Calculated properties

Compound; Case; Functional; Remark; Isotropic ²⁷Al HFCC [MHz]; ²⁷Al anisotropic hyperfine constant b (A∥ = a + 2b) [MHz]
sapphire (aluminum(III) oxide); Oᵢ, charge -1, spin 1/2, about C2 symmetry, nucleus: Al with 6 O at 1.86 to 1.99 Å, 2.78 Å from the atom with the most spin, mean of 2 alike; DD-PBE0 on HSE06 geometries; "this charge is never the stable one; the isotropic part lacks core polarization"; -0.60; 0.55